Calculated properties

crystal & space group & method & max. principal κ$_L$ (300 K, BTE, r2SCAN) [W/(m K)] \\
\hline
SrBi$_2$Te$_4$ & #166 & r²SCAN+rVV10 & 2.36 \\
Ba$_3$(BO$_3$)P & #194 & r²SCAN & 1.84 \\
Al$_4$C$_2$SeS & #82 & r²SCAN & 34.97 \\
Sn2SiS6 & C2/c & r²SCAN+rVV10 & 1.13 \\